Simulation summary

crystal  symmetry  case  method  remark  result
HgTeSe2  C2/m  -  TPSS  doubtful: it includes the strain energy of another functional's geometry  E_form -0.1 eV per atom
CsK3Li2Sb2  No. 6  -  PBEsol+D3  -  electron band mass 0.16 m₀
(110) Ta2SnO6 surface  No. 12  14.1 Å film  OFR2  doubtful: it includes the strain energy of another functional's geometry  surface energy σ 0.6 J m-2
CaMnAsH  No. 129  neutral Ca vacancy defect, 32-atom cell  PBEsol+DMFT  -  largest long-lived d-shell local moment in the paramagnetic state 3.588 Bohr magnetons; largest instantaneous d-shell moment m_inst 3.747 Bohr magnetons
Mg3Si2  No. 96  -  LDA  doubtful: it includes the strain energy of another functional's geometry  E_form -0.1 eV per atom
(001) SrFeN2 surface  No. 14  12.3 Å film  r2SCAN  -  average distance from each atom to its closest neighbor 1.940 angstrom; slab thickness d between the centres of the outermost atoms 11.16 angstrom; separation of the closest pair of atoms 1.669 angstrom
(11-20) Ag5Cu2 surface  No. 166  7.0 Å film  r2SCAN  -  work function φ 4.2 eV
Ca2CuO3 (dicalcium cuprate)  No. 71  Cl substitutional on O (next to 2 Cu), 1 in 15  r2SCAN  -  a-axis lattice constant 3.339 angstrom; b-axis length 3.926 angstrom; lattice parameter c 12.16 angstrom; average of the 2 shortest interatomic distances from the doping site 2.219 angstrom; change in average atomic volume 6.803 %
TlCdInBr6  P312  -  HISS  -  theoretical electronic band gap 3.8 eV
(10-10) Sc3Rh2In3 surface  No. 189  19.2 Å film  PET-OMAD-S (machine-learned potential)  -  surface energy σ 1.6 J m-2
Ta3Si5C8  Pm  neutral Si vacancy (site 4 of 5), 32-atom cell  PBEsol  -  average DOS within approximately ±0.4 eV of the Fermi level 0.232 states/eV per atom
MoIrCo2  No. 123  -  r2SCAN+rVV10  -  average DOS within approximately ±0.4 eV of the Fermi level 0.770 states/eV per atom; spin polarisation of the electronic states near the Fermi level 9.18 %; maximum site-projected spin moment 0.896 Bohr magnetons
Mg3Hf2TaN6  No. 12  neutral Hf on the Mg site (site 1 of 2), 36-atom cell, from the pure elements  HSE06  doubtful: it includes the strain energy of another functional's geometry  formation energy -1.5 eV
Cd5ZnS5Te  No. 156  neutral Cd vacancy defect (site 5 of 5), 36-atom cell, from the pure elements  MACE-MPA-0 (machine-learned potential)  -  formation energy 1.2 eV
(010) LaCoC2 surface  No. 9  8.1 Å film  r2SCAN  -  average distance from each atom to its closest neighbor 1.811 angstrom; slab thickness d between the centres of the outermost atoms 6.498 angstrom; separation of the closest pair of atoms 1.338 angstrom
AlB2-type vanadium diboride  -  La substitutional on vanadium, 1 in 8  PBEsol  -  substitution energy 6.3 eV
Ti4Nb4Rh  I4/mmm  -  r2SCAN  -  a-axis lattice constant 9.730 angstrom; lattice parameter c 3.203 angstrom; volumetric mass density 7.293 g cm⁻³; average distance from each atom to its closest neighbor 2.746 angstrom; separation of the closest pair of atoms 2.709 angstrom
Sc6TeO12  No. 148  -  PBEsol  -  E_form -3.1 eV per atom
TiPt4Se5Te5  No. 156  Br substitutional on Te (site 2 of 5), 1 in 15  r2SCAN+D3(BJ)  -  substitution energy 0.2 eV
(110) Ti5Ru3 surface  No. 123  6.5 Å film  r2SCAN+SOC  -  average DOS within approximately ±0.2 eV of the Fermi level 0.771 states/eV per atom
NiCu2Al  R3m  -  PBEsol  -  volume 12 Å³/atom
chalcopyrite cadmium germanium diarsenide  No. 122  Ni substitutional on Cd, 1 in 8  r2SCAN  doubtful: the moment doesn't fit the electron count, so bands are partly filled on this k-mesh  net spin magnetic moment per cell 1.777 Bohr magnetons; maximum site-projected spin moment 0.904 Bohr magnetons
Pd2P  No. 157  Zn substitutional on Pd (11-fold site), 1 in 18  WC  -  average DOS within approximately ±0.4 eV of the Fermi level 0.507 states/eV per atom
LiGaSi2O6  No. 15  -  HISS  -  theoretical direct gap E_g,dir 7.793 eV
Ag2InGaGeO6  No. 5  -  Hartree-Fock  doubtful: it includes the strain energy of another functional's geometry  energy relative to the composition-weighted average of Ag2In2GeO6 and Ag2Ga2GeO6 in their C2/m forms 18.54 meV per atom
Ba3NiO4  No. 167  S substitutional on O (next to 6 Ba), 1 in 16  PBEsol  -  substitution energy 2.2 eV
WPt14Pd  No. 123  Ag substitutional on Pt (site 1 of 5), 1 in 28  r2SCAN  -  average DOS within approximately ±0.4 eV of the Fermi level 1.097 states/eV per atom
ordered ZnSe0.5Te0.5  No. 25  P substitutional on Se (site 2 of 2), 1 in 6  r2SCAN  -  substitution energy 1.8 eV
(110) CaSc4Pd5 surface  No. 123  9.4 Å film  r2SCAN  -  work function φ 3.4 eV
zircon (ZrSiO4)  -  Bi substitutional on Si, 1 in 8  PBEsol  -  net spin magnetic moment per cell 1 Bohr magnetons; maximum site-projected spin moment 0.165 Bohr magnetons
ordered In0.2Al0.8N  No. 82  Ge substitutional on N (next to 3 Al and 1 In), 1 in 20  r2SCAN  -  a-axis lattice constant 7.170 angstrom; lattice parameter c 4.573 angstrom; average of the 4 shortest interatomic distances from the doping site 2.324 angstrom; change in average atomic volume 4.132 %
cubic Y2O3  Ia-3  Na substituting for Y (site 1 of 2), 1 in 16  r2SCAN  -  net spin magnetic moment per cell 2 Bohr magnetons; maximum site-projected spin moment 0.170 Bohr magnetons